Q: What does r²SCAN give for trigonal Ca2SrN2 (P-3m1, No. 164)?
A: The optical dielectric constant is 5.50, the lowest optical phonon frequency at Γ is 86 cm^-1, the highest phonon frequency at Γ with the non-analytical term correction is 532 cm^-1 and the average polar-mode frequency ⟨ω⟩ is 123 cm^-1.

Task: estimate the r2SCAN+rVV10 result for NaCuS (P-6m2).
Answer: volume 17.6 Å3/atom

Task: estimate the r2SCAN, of the electrons alone, at long wavelengths result for orthorhombic TlKTe3 (Imm2, No. 44).
Answer: birefringence 1.965 and refractive index 3.785

Task: estimate the r²SCAN result for Na2SiTe4 (P-1).
Answer: mass density 3.77 g cm⁻³, energy above the convex hull of competing phases 34 meV/atom and cohesive energy Ec 2.83 eV atom⁻¹

Q: What does r2SCAN+rVV10 give for orthorhombic Zn2PoO3Br2 (Pccn, No. 56)?
A: The mass density is 5.76 g cm⁻³, the energy above the convex hull of competing phases is 9 meV/atom and the cohesive energy Ec is 3.39 eV atom⁻¹.

Task: estimate the r²SCAN result for ζ-Nb4C3.
Answer: mass density 7.74 g cm⁻³, energy above the convex hull of competing phases 27 meV/atom, cohesive energy Ec 7.59 eV atom⁻¹ and DOS at the Fermi level 0.26 per eV per atom

Q: What does a constant relaxation time in r2SCAN with spin-orbit coupling give for cubic Ru2TaTb (Fm-3m, No. 225) (temperature: 300, doping: 20)?
A: The thermopower at 300 K for electron doping of 10²⁰ cm⁻³ within the constant scattering time approximation is -6 μV K⁻¹ and the constant-relaxation-time thermoelectric power for 10²⁰ holes/cm³ at 300 K is -2 μV K⁻¹.

Q: What does GGA-PBEsol give for tetragonal Cd4Pt3La (P4/mmm, No. 123)?
A: The mass density is 11.44 g cm⁻³ and the DOS at the Fermi level is 0.42 per eV per atom.

Q: What does r²SCAN give for tetragonal Tl4GeO4 (I-4, No. 82)?
A: The formation energy per atom is -1.09 eV atom⁻¹.

Task: estimate the r²SCAN result for rhombohedral RhGaAc2O6 (R-3, No. 148).
Answer: volume 12.7 Å3/atom

Q: What does Boltzmann equation in PET-MAD, on a structure that the potential relaxed and DFT didn't give for rhombohedral NaTaB2O6 (R-3, No. 148) (temperature: 300)?
A: The ratio of coherences' conductivity κC to total lattice thermal conductivity at 300 K (Boltzmann equation, machine-learned force field) is 4 %, the Γ_4ph/Γ_total of heat-carrying modes (300 K, BTE, ML potential) is 10 % and the MFP below which phonons contribute 50% of κ_lat at 300 K (ML potential, BTE) is 25.5 nm.

Q: What does r2SCAN+rVV10 give for tetragonal Ir2Ru2NdB4 (P4_2, No. 77)?
A: The transport spin polarization (negative if minority spins dominate) is 0.0 %, the rms Fermi velocity is 3.22 10⁵ m/s, the smallest principal value of the plasma frequency tensor is 1.31 eV, the resistivity–mean free path product is 33.2 10⁻¹⁶ Ω m², the ρ0λ along the optimal transport axis is 15.0 10⁻¹⁶ Ω m² and the resistivity × electron MFP, worst axis is 84.4 10⁻¹⁶ Ω m².

Q: What does r²SCAN give for cubic AlCuTi6 (Pm-3, No. 200)?
A: The formation energy per atom is -0.14 eV atom⁻¹.

Q: What does r2SCAN+rVV10 give for Pd2InTe (Fm-3m)?
A: The formation energy per atom is -0.25 eV atom⁻¹.

Q: What does r2SCAN+rVV10 give for tetragonal AcGeS (P4/nmm, No. 129)?
A: The magnetic moment per atom is 0.00 μB/atom.

Q: What does r2SCAN+rVV10 give for orthorhombic AgBaBr3 (Cmcm, No. 63)?
A: The lowest optical phonon frequency at Γ is 31 cm^-1, the highest phonon frequency at Γ with the non-analytical term correction is 178 cm^-1 and the average polar-mode frequency ⟨ω⟩ is 55 cm^-1.